WMo3Te8 [P-6m2]
functional: rev-vdW-DF2
cell parameter a: 3.535 angstrom
unit-cell edge length c: 28.15 angstrom